Formula & Space group & System & Method & Electron affinity (EA) [eV] \\
\hline
Mg2ZnO3 & Immm & (010) surface, 4.3 Å film & PBE & 2.8 \\